{"compound": "triclinic ZrO(CO3)", "space_group": "P-1", "method": "r2SCAN+rVV10", "V/N [Å^3/atom]": 12.9}
{"compound": "orthorhombic Ni3AgAs3", "space_group": "Imma", "method": "r2SCAN+rVV10", "V/N [Å^3/atom]": 14.6}
{"compound": "triclinic La2VTe5", "space_group": "P-1", "method": "r2SCAN+rVV10", "V/N [Å^3/atom]": 29.8}
{"compound": "BiNi2TiO6", "space_group": "Pnma", "method": "r2SCAN+U+rVV10", "V/N [Å^3/atom]": 11.1}
{"compound": "Co3ZnGa3", "space_group": "Pmma", "method": "r²SCAN", "V/N [Å^3/atom]": 12.9}
{"compound": "cubic Fe2TiSi", "space_group": "Fm-3m", "system": "spin-restricted", "method": "r²SCAN", "V/N [Å^3/atom]": 11.2}
{"compound": "NiCo3S4", "space_group": "R-3m", "method": "r2SCAN+rVV10", "V/N [Å^3/atom]": 14.4}
{"compound": "trigonal Ag11Mg11Fe3AlO3F39", "space_group": "P3", "method": "r²SCAN", "V/N [Å^3/atom]": 11.7}
{"compound": "Ga3Br5", "space_group": "Cc", "method": "r2SCAN+rVV10", "V/N [Å^3/atom]": 32.0}
{"compound": "triclinic RhNbF8", "space_group": "P-1", "method": "r2SCAN+rVV10", "V/N [Å^3/atom]": 13.4}
{"compound": "tetragonal Na2La2Sb2O", "space_group": "I4/mmm", "method": "r²SCAN", "V/N [Å^3/atom]": 29.9}
{"compound": "tetragonal TiW5", "space_group": "P4/mmm", "system": "spin-restricted", "method": "r²SCAN", "V/N [Å^3/atom]": 15.9}
{"compound": "monoclinic Bi2CuCoO6", "space_group": "P2_1/m", "method": "r2SCAN+U+rVV10", "V/N [Å^3/atom]": 13.2}
{"compound": "SrCa2BiN3", "space_group": "Cmm2", "method": "r²SCAN", "V/N [Å^3/atom]": 25.4}
{"compound": "tetragonal BaMo2O6", "space_group": "P4/m", "method": "r²SCAN", "V/N [Å^3/atom]": 13.2}
{"compound": "MgB2C2", "space_group": "Cmce", "method": "r²SCAN", "V/N [Å^3/atom]": 9.5}